Simulation summary

According to rev-vdW-DF2, Hf₃S₅Se (space group P31m) has a mean electron effective mass of 0.55 m_e.